First-principles data

With GGA-PBEsol, we obtain for Ir$_{Al}$ (q = 0) (site 1 of 2) in Al$_{2}$Ir$_{2}$Fe$_{2}$TiZr in No. 115 (32-atom cell) a calculated gap between filled and empty levels of 0.000 eV.